Pd₆Cu₂AsS (P2) by DFT-HSE06 → density ρ 9.81 g cm⁻³, energy above the convex hull of competing phases 68 meV/atom
RhIrGe₂ (Pmn2₁) by DFT (LDA) → K_0 193 GPa
Tl₂SrO₂ (P6₃/mmc) by rev-vdW-DF2 → magnetic moment per atom 0.00 μB/atom
MnFe₂Ni (P4/mmm) by DFT-r2SCAN → maximum local magnetic moment 3.56 μB, magnetisation μ_0M 2.39 T, absolute spin polarisation at the Fermi level 47 %, min(E_non-FM) − E_FM 19 meV per magnetic atom
monoclinic double perovskite Sr₂CaMoO₆, (112̄) facet by r2SCAN+rVV10 → surface energy per unit area 1.21 J m-2
BaCaNI (R3m) by DFT-r2SCAN → density ρ 4.90 g cm⁻³, energy above the convex hull of competing phases 106 meV/atom, cohesive energy of the solid 3.83 eV/atom
BaTa2O6 (Fm-3m), (110) surface by DFT-r2SCAN → surface energy per unit area 3.33 J m-2
Ca₄Zn₂As₂Te₃ (P3̄m1), (101̄3) facet by DFT-r2SCAN → IP 4.45 eV
rock-salt barium sulfide, start: r²SCAN by G0W0@r2SCAN → smallest direct quasiparticle gap from G0W0 on top of r2SCAN 4.03 eV, direct QP gap minus fundamental QP gap (G_0W_0 from r2SCAN) 0.13 eV [measured: smallest direct gap = 3.94 eV (NaCl structure, 2 K, at X)]
Cu6SnWS8 (P-4m2) by DFT-r2SCAN → magnetic moment per atom 0.00 μB/atom
Os4ZnAl6Si (P2) by DFT-r2SCAN → r2SCAN-calculated ε_inf 18.67
KNaSbAsF10 (P-1) by DFT-HSE06 → calculated bandgap energy 4.89 eV
La₃Ga₅HfO₁₄ (P321) by DFT-r2SCAN → density ρ 6.30 g cm⁻³, energy above the convex hull of competing phases 2 meV/atom, cohesive energy of the solid 6.02 eV/atom
CaBi₂O₆ (P321), (101̄0) facet, on: anion by DFT-r2SCAN → H adsorption energy at an anion site -2.07 eV
tellurium dioxide (TeO₂) (P4₂/mbc) by r2SCAN+rVV10 → E_form -1.09 eV/atom [measured: TeO2 (P41212): formation enthalpy = -77.3 kcal/mol (298 K)]
ScHf3N (Pmn21) by DFT-r2SCAN → magnetic moment per atom 0.00 μB/atom
β-tellurium trioxide by DFT-r2SCAN → r2SCAN-calculated ε_inf 4.40
Ti₃WC₄ (Cmmm), (021) facet, slab: large by DFT-r2SCAN → E_ad of H using r²SCAN 0.05 eV, E_ad of S using r²SCAN -0.69 eV, difference in adsorption energies (H minus S) at the r²SCAN level 0.74 eV
KPb₂BiSe₄ (R3̄m) by DFT-r2SCAN → E_form -0.79 eV/atom
La2O2Te (I4/mmm) by DFT-r2SCAN → density ρ 6.47 g cm⁻³, energy above the convex hull of competing phases -219 meV/atom, cohesive energy of the solid 6.46 eV/atom
TlTi₆O₄N₄ (P2₁/m) by DFT-r2SCAN → E_form -2.30 eV/atom
Al23GeB8N32 (P1) by DFT-r2SCAN → magnetic moment per atom 0.00 μB/atom
Li13InNb14O28 (P3) by DFT-r2SCAN → density ρ 5.92 g cm⁻³, energy above the convex hull of competing phases 133 meV/atom, cohesive energy of the solid 5.88 eV/atom
Rb₂Ba₂₂Si₈O₃₉ (P4/m) by DFT-r2SCAN → E_form -3.07 eV/atom
La₄Cu₂O₄(SO₄)Se₂ (Ccce) by HSEsol → magnetic moment per atom 0.00 μB/atom
CaSb₂Te₄ (R3̄m), neutral Sb vacancy, antimony chemical potential at its upper limit by r2SCAN+rVV10 → formation enthalpy 1.49 eV
Li₂Mg₃₀Zn₈O₃₉ (Cmmm) by DFT-r2SCAN → calculated bandgap energy 2.00 eV
K₂Cd₃Te₄ (P3̄m1), (101̄0) facet by r2SCAN+rVV10 → surface energy per unit area 0.33 J m-2
Pt3AuSb8 (R-3) by DFT-r2SCAN → magnetic moment per atom 0.00 μB/atom
Sr3Cd3Si4O14 (P1) by DFT-HSE06 → calculated minimum direct band gap 4.77 eV
InAlS₂ (P6₃mc) by r2SCAN+rVV10 → E_form -0.83 eV/atom
Mg₆Cr₂RhV₉O₂₄ (C2/m) by DFT-r2SCAN → E_form -2.64 eV/atom